DFT results

With DFT-r2SCAN, we obtain for SiGe (space group F-43m) doped with 3.7×10²⁰ cm⁻³ Tl occupying 1.56% of the Ge sublattice (ordered alloy, periodic array of neutral dopants, at the undoped r2SCAN lattice, no spin-orbit coupling) (remark: not checked against measurements) a penetration of the Fermi level into the valence band of 0.183 eV and a conduction band edge energy measured from the Fermi level of 0.851 eV.
With TASK on r²SCAN geometries, we obtain for Ga-doped 4H-SiC (P6₃mc, 0.781% of Si sites substituted, 3.8×10²⁰ cm⁻³) (uncharged dopants in a regular array, each on a hexagonal site next to 4 carbon atoms, r2SCAN lattice as before doping, 3m symmetry at the dopant, SOC ignored) (remark: not checked against measurements; another form is close in energy, and other methods may prefer it) a penetration of the Fermi level into the valence band of 0.070 eV and a conduction band edge energy measured from the Fermi level of 2.963 eV.
Calculations on arsenic-doped 2H-WS2 (P63/mmc) at a doping level of 3.7×10²⁰ atoms/cm³ (1% S-site substitution) (neutral dopants periodically arranged in the layered bulk, cell fixed to the undoped r2SCAN+rVV10 one, spin-orbit interaction omitted) with r²SCAN on r²SCAN+rVV10 geometries (remark: not checked against measurements) yield a penetration of the Fermi level into the valence band of 0.252 eV and a conduction band edge energy measured from the Fermi level of 1.372 eV.
With TASK on r²SCAN geometries, we obtain for GaAs:Zn (F-43m, N_Zn = 6.9×10²⁰ cm⁻³, 3.12% of Ga sites) (periodically doped with neutral impurities, r2SCAN cell parameters from before doping, excluding SOC) (remark: not checked against measurements) a penetration of the Fermi level into the valence band of 0.229 eV and a conduction band edge energy measured from the Fermi level of 1.753 eV.
With DFT-r2SCAN, we obtain for InAs:C (F-43m, N_C = 2.8×10²⁰ cm⁻³, 1.56% of As sites) (periodic dopant array, charge state q = 0, cell fixed to the undoped r2SCAN+rVV10 lattice, no SOC) (remark: not checked against measurements) a distance of the Fermi level below the top of the valence band when as many holes are added to the undoped host's rigid bands of 0.115 eV and a density of states at E_F with the host bands unperturbed and E_F shifted to give the same hole concentration of 3.7e+21 per eV per cm³.
Calculations on Ga-site-doped GaN (P63mc, [Mg]/([Mg]+[Ga]) = 6.25%, N_Mg = 2.7×10²¹ cm⁻³) (periodically doped with neutral impurities, r2SCAN cell parameters from before doping, excluding SOC) with DFT-r2SCAN (remark: not checked against measurements) yield a valence band maximum relative to the Fermi level in the undoped crystal with the same hole density and a uniform neutralising background of 0.266 eV.
Calculations on B-doped diamond (Fd-3m) with [B] = 2.8×10²¹ cm⁻³ (1.56 at.% on C sites) (periodically doped with neutral impurities, r2SCAN cell parameters from before doping, excluding SOC) with TASK on r²SCAN geometries (remark: not checked against measurements) yield a valence band maximum relative to the Fermi level in the undoped crystal with the same hole density and a uniform neutralising background of 0.597 eV.
Calculations on InP:C (F-43m, N_C = 6.1×10²⁰ cm⁻³, 3.12% of P sites) (periodic dopant array, charge state q = 0, cell fixed to the undoped r2SCAN+rVV10 lattice, no SOC) with LAK on r²SCAN geometries (remark: not checked against measurements) yield a distance of the Fermi level below the top of the valence band when as many holes are added to the undoped host's rigid bands of 0.166 eV and a density of states at E_F with the host bands unperturbed and E_F shifted to give the same hole concentration of 5.7e+21 per eV per cm³.
Calculations on niobium-doped 2H-MoS2 (P63/mmc) at a doping level of 7.7×10²⁰ atoms/cm³ (4.17% Mo-site substitution) (neutral dopants periodically arranged in the layered bulk, cell fixed to the undoped r2SCAN+rVV10 one, spin-orbit interaction omitted) with r²SCAN on r²SCAN+rVV10 geometries (remark: not checked against measurements) yield a valence band maximum relative to the Fermi level in the undoped crystal with the same hole density and a uniform neutralising background of 0.380 eV.
Calculations on InP (space group F-43m) doped with C to 1.2×10²¹ cm⁻³ (6.25% substitution of P) (periodic dopant array, charge state q = 0, cell fixed to the undoped r2SCAN+rVV10 lattice, no SOC) with LAK on r²SCAN geometries (remark: not checked against measurements) yield a valence band maximum relative to the Fermi level in the undoped crystal with the same hole density and a uniform neutralising background of 0.256 eV.
Calculations on Al-doped Si (Fd-3m, 7.7×10²⁰ cm⁻³, 1.56 at.% substitutional Al) (periodically doped with neutral impurities, r2SCAN cell parameters from before doping, excluding SOC) with HSE06 on r²SCAN geometries (remark: not checked against measurements) yield a valence band maximum relative to the Fermi level in the undoped crystal with the same hole density and a uniform neutralising background of 0.259 eV.
With TASK on r²SCAN geometries, we obtain for InAs (F-43m) with Zn on 6.25% of the In sites (1.1×10²¹ cm⁻³) (periodic array of neutral dopants, at the undoped r2SCAN+rVV10 lattice, no spin-orbit coupling) (remark: not checked against measurements) a penetration of the Fermi level into the valence band of 0.281 eV and a conduction band edge energy measured from the Fermi level of 0.962 eV.
Calculations on B-doped Si (Fd-3m, 9.2×10²⁰ cm⁻³, 1.85 at.% substitutional B) (periodically doped with neutral impurities, r2SCAN cell parameters from before doping, excluding SOC) with TASK on r²SCAN geometries (remark: not checked against measurements) yield a penetration of the Fermi level into the valence band of 0.322 eV and a conduction band edge energy measured from the Fermi level of 1.327 eV.
With DFT-r2SCAN, we obtain for SiGe (F-43m) with In on 6.25% of the Ge sites (1.5×10²¹ cm⁻³) (ordered alloy, periodic array of neutral dopants, at the undoped r2SCAN lattice, no spin-orbit coupling) (remark: not checked against measurements) a penetration of the Fermi level into the valence band of 0.405 eV and a conduction band edge energy measured from the Fermi level of 1.031 eV.
Calculations on tantalum-doped 2H-WSe2 (P63/mmc) at a doping level of 5.0×10²⁰ atoms/cm³ (3.12% W-site substitution) (neutral dopants periodically arranged in the layered bulk, cell fixed to the undoped r2SCAN+rVV10 one, spin-orbit interaction omitted) with LAK on r²SCAN+rVV10 geometries (remark: not checked against measurements; the sampled k-points may miss some valleys) yield a penetration of the Fermi level into the valence band of 0.232 eV and a conduction band edge energy measured from the Fermi level of 1.397 eV.
Calculations on P63mc 4H-SiC with 2.78% Ga occupancy of the Si sublattice (1.3×10²¹ cm⁻³) (uncharged dopants in a regular array, each on a hexagonal site next to 4 carbon atoms, r2SCAN lattice as before doping, 3m symmetry at the dopant, SOC ignored) with TASK on r²SCAN geometries (remark: not checked against measurements; another form is close in energy, and other methods may prefer it) yield a penetration of the Fermi level into the valence band of 0.171 eV and a conduction band edge energy measured from the Fermi level of 3.063 eV.